Formula	Case	Theory	Remark	Zr 3d5/2 chemical shift referenced to the substrate's own Zr 3d5/2 line [eV]
hydroxylated m-ZrO2(-111) slab with 4.5 bridge-bonded OH per nm² of surface	surface Zr atom (bonded to 6 O, and to O of the adsorbate; 1.2 Å below the adsorbate-free surface's top heavy atom) beside intact adsorbed SiMe3(OMe), surface concentration Γ = 0.75 nm⁻²	PBEsol ΔSCF on r2SCAN+rVV10 geometries	its lab check passed, but had no case like this; a bond of the surface opens; less sure for a transition metal in a compound	0.32